When gaseous Fe(acac)⁻ (quintet, anion of: (acetylacetonato)iron) is calculated with B2GP-PLYP-D3(BJ)//ωB97X-D3(BJ) (remark: the triplet is spin-contaminated, so the true gap may differ much), the ΔE(quintet → triplet) excluding zero-point energy is 0.36 eV.
When N,N'-diisopropylformamidine adsorbed on α-cristobalite SiO2(101) with 4.9 single silanols per nm² (coverage 0.61 × 10¹⁴ cm⁻², molecular state) is calculated with r2SCAN+rVV10 (remark: this method missed its lab check), the E<sub>ads</sub> (negative for stable adsorption) is -1.22 eV.